Computed values

AMSET without the carriers' screening of phonons (r²SCAN's bands fitted to HSE06's, with spin-orbit coupling) run on kesterite-type Ag₂ZnGeS₄ finished: fraction of hole scattering due to polar phonons in the pure crystal at 600 K = 86 %, p-type power factor anisotropy at 600 K (AMSET, best-axis peak over worst-axis value at the same doping) = 1.6, (S²σ)_max for hole doping along the highest-PF axis (AMSET, T = 600 K) = 13.4 μW/(cm K²), electrical conductivity σ computed with AMSET for 10¹⁹ cm⁻³ hole doping at 600 K = 6 S/cm, hole drift mobility μ computed using AMSET at a carrier density of 10¹⁹ cm⁻³ and 600 K = 4 cm²/Vs
r²SCAN with independent particles and HSE06's gap run on YAlGeO5 (space group Pbam) finished: Abbe no. = 60.9, variation of the optical absorption onset with polarisation = 0.23 eV, independent-particle electronic dielectric constant = 3.41
r²SCAN, with independent particles run on Li₃Nb₆O₁₁ (space group P3̄m1) finished: k (film, λ = 365 nm) = 0.84, index of refraction of the film at 365 nm = 2.40
PBEsol, on the structure from r²SCANh run on Be₂Si₂AsP₃ (space group C2) finished: ε_∞ (PBEsol) = 9.97
r²SCAN run on Al₂Ge₂O₇ (space group C2/c) finished: E_f = -2.48 eV per atom
r²SCAN run on CaZn3O4 (space group Cm), (11-1) surface finished: surface energy per unit area = 0.85 J/m2
r²SCAN+U, with HSE06's ε∞ run on Sr₂CoTeO₆ (space group R3̄) finished: static k value = 15.6
r²SCAN run on KInAl2Te4 (space group I422), (321) surface finished: surface energy per unit area = 0.24 J/m2
r²SCAN run on BaZn₂Sb₂ (201) surface (space group Pnma) finished: surface energy per unit area = 0.51 J/m2
r²SCAN+rVV10 run on HoSnBi (space group Cmcm) finished: ratio of the second-largest to the largest principal plasma energy = 0.99, total solar absorptance of a smooth, flat surface = 37 %, visible light transmission (VLT) at 200 nm film thickness = 0.00 %, localized surface plasmon resonance quality factor −ε_1/ε_2 at 555 nm = 0.02, 555 nm reflectivity = 53 %, reflectance difference between polarizations at 555 nm = 3 points
r²SCAN+rVV10 run on PaN (protactinium nitride) (space group Fm3̄m) finished: bulk modulus B_0 = 240 GPa
r²SCAN run on ScMg2Ni (space group Cmcm) finished: line resistivity at 8 nm linewidth and 300 K (square cross-section, r2SCAN) = 31.8 uOhm cm
r²SCAN+rVV10 run on Zn₂GeSiP₄ (space group I4̄) finished: κ_lat along the a axis at 300 K from the phonon Boltzmann equation in r2SCAN = 33.35 W m⁻¹ K⁻¹, BTE-calculated b-direction phonon thermal conductivity κ_ph at 300 K in r2SCAN = 33.35 W m⁻¹ K⁻¹, c-axis lattice thermal conductivity at 300 K from the Boltzmann transport equation with r2SCAN = 31.17 W m⁻¹ K⁻¹, mean free path above which phonons carry half of the heat at 300 K (Boltzmann transport, r²SCAN) = 641.4 nm, isotropic average of the lattice thermal conductivity tensor at 300 K without isotopic disorder (phonon Boltzmann equation, r2SCAN meta-GGA) = 34.05 W m⁻¹ K⁻¹, 4ph scattering rate Γ_4ph normalised by the total rate for heat-carrying modes at 300 K (BTE with r2SCAN force constants) = 6.5 %
Meep, on r²SCAN+U with the gap of HSE06 run on Ni₃₄Mn₃O₄₀ (space group I4/mmm) finished: ER of the wire-grid polarizer (WGP) at 365 nm = 0.6 dB, wire-grid polarizer transmittance at 365 nm = 95 %
r²SCAN run on CaMgS₂ (space group R3̄m) finished: cell volume per atom = 20.2 A^3/atom
r²SCAN run on W (space group Im-3m) finished: bulk modulus B_0 = 321 GPa [measured: bulk modulus = 323 GPa (298 K)]